Simulation summary

Formula, Space group, System, Method, Remark, Result
Ba1 Ca1 O6 Ru1 Sr1, F-43m, -, PBEsol+SOC, not the ground state; doubtful: it includes the strain energy of another functional's geometry, enthalpy of mixing ΔH_mix from the Fm-3m end members Ba2CaRuO6 and Sr2CaRuO6 2.149 meV atom⁻¹
KGdPdO3, C2/m, "(100) surface, 18.8 Å film", r²SCAN, doubtful: it includes the strain energy of another functional's geometry, surface formation energy 0.74 J m-2
Ir1 Pt1, P4/nmm, "(100) facet, 5.5 Å film", vdW-DF3-opt2, doubtful: it includes the strain energy of another functional's geometry, surface formation energy 2.56 J m-2
RuCu5, C2/m, -, optB88-vdW, -, DOS near EF (about ±0.2 eV) 0.457 states/eV per atom